{"formula": "perovskite KMgF3", "sg": "Pm-3m", "experiment": "refractive index = 1.392 (at 589 nm)", "xc": "PBE+D3", "remark": "of the electrons alone, at long wavelengths", "refractive index": 1.44, "birefringence": 0.000}